CrAu7 in No. 225, neutral antisite Au on the Cr sublattice, simulation box of 32 atoms by LDA -> DOS near EF (about ±0.4 eV) 0.331 states/eV per atom, spin polarization near the Fermi level -0.20 %, net spin magnetisation per cell 12.82 Bohr magnetons, largest local magnetic moment (spin contribution) 3.684 Bohr magnetons
La2NiO4 in No. 69 by PBEsol -> net magnetic moment μ 0.13 μ_B/atom
InAg3 in I4/mmm, (100) surface, 4.2 Å film by PBE+D4 -> work function φ 4.15 eV
ordered Mg0.375Cd0.125Hg0.25Zn0.25Te in No. 5 by PET-OMat-S+D3(BJ) (machine-learned potential) -> cell volume per atom 32.4 Å^3/atom
HfTa2Nb2C5 in No. 8, neutral vacant C site (site 5 of 5), simulation box of 30 atoms by PBEsol -> average outward relaxation of the first-neighbor shell around the defect 0.080 Å, largest host-atom relaxation distance 0.125 Å
TiCu(110) surface in No. 123, 9.3 Å thick film by PET-MAD-S 1.6 (machine-learned potential) -> surface energy 1.93 J/m^2
B1 SrSe by PBE0@PBE -> theoretical widest gap in the density of states around EF 3.864 eV, theoretical E_LUMO − E_HOMO 3.864 eV [observed: band gap = 3.81 eV (NaCl type, single crystal, 2 K, indirect, X conduction band to Γ valence band)]
α-TeO2(001) surface, 7.4 Å thick film by PBEsol -> avg. NN distance rNN 1.886 Å, film thickness t from the outermost nuclear positions 5.770 Å, shortest interatomic contact 1.883 Å
Rh5Ga2As in No. 55, neutral vacant Rh site (next to 2 As, 4 Ga and 8 Rh), 32 atoms per supercell, pure elements as reference by PBEsol -> formation enthalpy 1.26 eV
V2CoNiSi2 in P-4m2, Ta substituting for V, 1 in 8 by r2SCAN -> net spin magnetisation per cell 3.945 Bohr magnetons, largest local magnetic moment (spin contribution) 0.692 Bohr magnetons
ordered Hf0.5Zr0.5GeO4 in No. 82, F-for-O substitution (site 1 of 2), 1/16 substitution by PBEsol (remark: doubtful) -> substitution energy E_sub 1.25 eV
LaYSi(100) surface in No. 139, 6.7 Å thick film by optB88-vdW -> theoretical band gap 0.00 eV